formation of cyclo[CCHCH(O)CHCH]* and H* from cyclo[CH(O)CHCHCHCH]* on the W(110) facet; r²SCAN+rVV10//rev-vdW-DF2 (remark: not checked against measurements); reaction energy (each species adsorbed separately): -0.27 eV